Computed values

Formula & Symmetry & Case & Functional & Remark & Result \\
\hline
ZnGaInO₄ & P2/m & Li-N pair (Li_Zn–N_O), Ga and Zn ordered in rows, charge +3, spin 1/2, on the O site with 2 Ga and 2 Zn at a mean 1.99 Å, about C1 symmetry, nucleus: Ga with 5 O at 1.86 to 2.12 Å, 3.25 Å from the atom with the most spin & r²SCAN on HSE06 geometries & - & C_Q(⁶⁹Ga) 40.5 MHz; spin-up minus spin-down electron count in the atom's Voronoi cell 0.007 electrons \\
amorphous SiO2 with 4.1 OH per nm² & - & reaction O-H* + MoCl5 → O-MoCl4* + HCl at a full inhibitor layer of 1,3-diisopropylimidazol-2-ylidene (bound by IiPr + H* → C9H17N2*; 0.7 per nm²), 1.45 nm² cell, gas at 10 Pa & transition-state theory on HSE06-D3(BJ)//r²SCAN+rVV10 & not checked against measurements; an unconfirmed saddle; one patch of a glass that a learned potential made; the slab has a lower form; with estimated vibrations & Arrhenius activation energy of the reaction from the adsorbed state at 400 °C 1.99 eV; lg(k/s⁻¹) for the reaction starting from the adsorbed state, 400 °C -1.7; log k_b (base 10, backward reaction, s⁻¹) at 400 °C 2.2; base-10 logarithm of the reactive sticking coefficient, 400 °C -3.1 \\
monoclinic HfO₂ & - & Mg-H pair (Mg_Hf–Hᵢ), charge -1, C1 symmetry, local vibrational mode: the highest of 3, mainly a stretch of O-H & r²SCAN & - & proportion of the vibrational mode's kinetic energy localised on the hydrogen of the defect 0.94; fraction of the mode's kinetic energy on one O atom 0.99 Å from the defect H atom 0.06 \\
individual N atom on the (0001) surface of Ti & - & - & r²SCAN+rVV10 & this method missed its lab check on barriers & lowest-barrier direction's hop activation energy 0.457 eV \\